Computed values

RhAl (Pm3̄m), Nb diffusion by exchange with a vacancy, on the Rh sublattice, in a pair with one Rh vacancy by RPBE on r2SCAN geometries (remark: not checked against measurements; an upper bound; activation energies built on it missed their lab check) → Em (3D) 3.22 eV, highest saddle-point energy for solute jumps, relative to the most stable solute–vacancy pair 2.47 eV
TiC (Fm-3m), Ge migration by the interstitial mechanism by optB86b-vdW on r2SCAN geometries (remark: not checked against measurements) → Em (3D) 3.83 eV, formation energy of the highest transition state for Ge migration, referenced to bulk Ge 9.88 eV, energy of the true interstitial relative to the lowest-energy configuration, in which it occupies a host site 1.79 eV, interstitial migration energy Em along a path that never takes a substitutional site 2.04 eV
IrO₂ (P4₂/mnm), Ge diffusion by exchange with a vacancy, on the Ir sublattice, in a pair with one Ir vacancy by RPBE on r2SCAN geometries (remark: not checked against measurements; activation energies built on it missed their lab check) → migration barrier Em (∥ [11̄0]) 4.10 eV, upper-bound activation energy for migration in three dimensions 4.10 eV, highest saddle-point energy for solute jumps, relative to the most stable solute–vacancy pair 2.79 eV
diffusion of the Ti self-interstitial along the Σ5 (310)[001] symmetric tilt grain boundary in rock-salt TiN by RPBE (remark: not checked against measurements) → ΔEm ([001]) 2.47 eV, ΔEm ([13̄0]) 2.14 eV, minimum migration barrier over directions, relative to the bulk value 1.98 eV, migration barrier in the easiest direction minus the bulk's, plus the segregation energy -5.33 eV
ZrB₂ (P6/mmm), Snᵢ diffusion by PBEsol on r2SCAN geometries (remark: not checked against measurements; a lower path may be missing) → Em in the (001) plane 3.79 eV, upper-bound activation energy for migration in three dimensions 6.26 eV, interstitial migration energy Em along a path that never takes a substitutional site 1.97 eV
HfC (Fm3̄m), Niᵢ diffusion by HSE06 on r2SCAN geometries (remark: not checked against measurements; a hybrid on so coarse a k-mesh is unreliable in a metal) → Em (3D) 1.32 eV
RuTi (Pm3̄m), Be diffusion by exchange with a vacancy, on the Ru sublattice, in a pair with one Ru vacancy by optB86b-vdW on r2SCAN geometries (remark: not checked against measurements; a structure wasn't relaxed in its final electronic state; an upper bound; activation energies built on it missed their lab check) → Em (3D) 3.77 eV
diffusion of the pair of substitutional Zn and a vacancy on Si sites in bulk tetragonal MoSi2 by DFT (PBEsol) (remark: the same calculation in r2SCAN missed its lab check) → migration energy barrier 0.60 eV
vacancy-mediated diffusion of substitutional Zn paired with a vacancy on the Ni sublattice along the Σ3 (111)[11̄0] symmetric tilt boundary of CsCl-type NiAl by DFT (r2SCAN) (remark: not checked against measurements; a lower path may exist) → ΔEm ([11̄0]) 2.59 eV, ΔEm ([112̄]) 2.59 eV, minimum migration barrier over directions, relative to the bulk value -0.23 eV, migration barrier in the easiest direction minus the bulk's, plus the segregation energy -0.95 eV
Au (Fm3̄m), Ir diffusion by exchange with a vacancy, on the Au sublattice, in a pair with one Au vacancy by RPBE on r2SCAN geometries (remark: not checked against measurements) → Em (3D) 1.45 eV, highest saddle-point energy for solute jumps, relative to the most stable solute–vacancy pair 1.45 eV, solute–vacancy binding energy (positive = attractive) 0.03 eV
diffusion of the Ni vacancy along the coincidence interface of NiAl(110) with N-terminated wurtzite AlN(000-1), 8:11 heterointerface supercell, azimuthal angle 12.4°, misfit strain of 3.7% and -2.7% accommodated in AlN by DFT (PBEsol) (remark: the same calculation in r2SCAN missed its lab check; an idealized interface) → ΔEm ([001]) 2.31 eV, ΔEm ([11̄0]) 2.29 eV, minimum migration barrier over directions, relative to the bulk value -0.35 eV, migration barrier in the easiest direction minus the bulk's, plus the segregation energy -1.39 eV
Zr (P6₃/mmc), Zn diffusion by exchange with a vacancy, on the Zr sublattice, in a pair with one Zr vacancy by DFT (r2SCAN) (remark: not checked against measurements) → Em in the (001) plane 0.90 eV, upper-bound activation energy for migration in three dimensions 1.00 eV, highest saddle-point energy for solute jumps, relative to the most stable solute–vacancy pair 0.90 eV, solute–vacancy binding energy (positive = attractive) 0.04 eV